Calculated properties

* Ti_Ga with added H near the a-HfO$_2$/a-InGa$_3$Zn$_2$O$_8$ interface, 3.0 Å deep in a-InGa$_3$Zn$_2$O$_8$, measured from interface 1: HISS (remark: one site in one model; shallow levels aren't counted; includes a wider rearrangement of the stack) only stable charge state within the gap of amorphous InGa$_3$Zn$_2$O$_8$ 2 e
* Hf_Ga point defect close to the interface of amorphous Al$_2$O$_3$ on amorphous InGa$_3$Zn$_2$O$_8$, 2.2 Å deep in a-InGa$_3$Zn$_2$O$_8$, measured from interface 1: HSE (remark: one site in one model; shallow levels aren't counted) only stable charge state within the gap of amorphous InGa$_3$Zn$_2$O$_8$ 1 e